| compound | system | functional | remark | avg. bond length (stretching bonds) [Å] |
|---|---|---|---|---|
| α-cristobalite SiO2(101) with 4.9 single silanols per nm² | band of the Si-O stretch of O bonded to Hf and Si (mixed with the Hf-O stretch of O bonded to Hf and Si; one mode per cell) at the reacting site after the step O-H* + HfCp(NMe2)3 → O-Hf(C5H5)(NMe2)2* + HNMe2, 1.6 nm² cell | rev-vdW-DF2 | the product may have lower forms | 1.611 |